Computed values

At the transition-state theory on optB88-vdW//r2SCAN+rVV10 level, the reaction Hf(NMe2)4 → C8H23HfN4* + H* (by C-H scission; Hf(NMe2)4 = tetrakis(dimethylamido)hafnium) at a full inhibitor layer of tris(dimethylamino)(methyl)silane (bound by SiMe(NMe2)3 → SiC5H15N2* + C2H6N*; 1.3 per nm²) on bare W(110) (1.48 nm² cell, gas at 10 Pa) (remark: not checked against measurements; a product has no bond to the surface, and might desorb; an unconfirmed saddle; the inhibitors move aside, over an unknown barrier; with estimated vibrations) shows a log10(k_rev/s⁻¹) at 250 °C of 5.0.
At the r2SCAN+rVV10 level, the reaction Ru(tmm)(CO)3 → RuC7H6O3* (in which the surface's O-H bond parts; Ru(tmm)(CO)3 = tricarbonyl(trimethylenemethane)ruthenium) at a full inhibitor layer of (dimethylamino)trimethylsilane (bound by SiMe3(NMe2) + H* → SiC3H9* + C2H7N; 3.1 per nm²) on (-111) facet of monoclinic HfO2 bearing 2.3 terminal and 2.3 bridging hydroxyl (OH) groups per square nanometer (1.31 nm² cell) (remark: not checked against measurements; a higher saddle may lie on the way) shows a transition-state energy relative to the separated reactants of 3.03 eV, an energy barrier with respect to the adsorbed state of 3.46 eV and an inhibitor-induced shift in transition-state energy (inhibited minus uninhibited surface, each at its best site) of 3.32 eV.
According to transition-state theory on optB88-vdW//r2SCAN+rVV10, the reaction [C4H10O3Si]H* + HfCp(NMe2)3 → [C4H10O3Si]Hf(C5H5)(NMe2)2* + HNMe2 (HfCp(NMe2)3 = (cyclopentadienyl)tris(dimethylamido)hafnium) at a full inhibitor layer of butyltrihydroxysilane (bound by Si(nBu)(OH)3 → SiC4H11O3* + ½ H2; 5.1 per nm²), less one molecule per cell, on bare Ru(0001) (1.57 nm² cell, gas at 10 Pa) (remark: not checked against measurements; an unconfirmed saddle; the reference layer relaxed to a lower form; with estimated vibrations) has an Arrhenius activation energy for reaction from the adsorbed state (250 °C) of 1.15 eV, a common logarithm of the forward reaction rate coefficient (per second, from the adsorbed state) at 250 °C of -2.7 and a base-10 logarithm of the reactive sticking coefficient, 250 °C of -13.8.
At the RPBE//r2SCAN+rVV10 level, the reaction F* + MoOCl4 → Cl* + MoOFCl3 on TiN(111) surface with 1 ML of F at the lattice positions of the next N layer (0.93 nm² cell) (remark: r2SCAN+rVV10 missed its lab check on barriers; a lower path may exist; a structure isn't fully relaxed; includes a rearrangement of the surface; its electronic state is in doubt; other bonds change too; the path was followed in a higher electronic state; the saddle may be that of another motion) shows an energy barrier with respect to the adsorbed state of 0.57 eV.
At the transition-state theory on r2SCAN+rVV10 level, the reaction O-H* + AlH3(NMe3) → O-AlH2(NMe3)* + H2 (AlH3(NMe3) = trihydrido(trimethylamine)aluminium) at a full inhibitor layer of (dimethylamino)trimethylsilane (bound by SiMe3(NMe2) + H* → SiC3H9* + C2H7N; 2.8 per nm²) on amorphous SiO2 with 4.1 OH per nm² (1.45 nm² cell, gas at 10 Pa) (remark: not checked against measurements; one patch of a glass that a learned potential made; the slab has a lower form; with estimated vibrations) shows a log10 of the frequency factor for reaction of the adsorbed molecule in s⁻¹ at 250 °C of 11.3 and a common logarithm of the forward reaction rate coefficient (per second, from the adsorbed state) at 250 °C of 1.0.
According to transition-state theory on optB88-vdW//r2SCAN+rVV10, the reaction Hf(NMe2)4 → C8H23HfN4* + H* (by C-H scission; Hf(NMe2)4 = tetrakis(dimethylamido)hafnium) at a full inhibitor layer of aniline (bound by aniline → C6H6N* + ½ H2; 3.9 per nm²), less one molecule per cell, on clean (100) facet of Cu (1.01 nm² cell, gas at 10 Pa) (remark: not checked against measurements; from a constrained structure, not a true saddle; the inhibitors move aside, over an unknown barrier; with estimated vibrations) has an Arrhenius activation energy for reaction from the adsorbed state (250 °C) of 1.29 eV, a common logarithm of the forward reaction rate coefficient (per second, from the adsorbed state) at 250 °C of -2.5 and a base-10 logarithm of the reactive sticking coefficient, 250 °C of -9.9.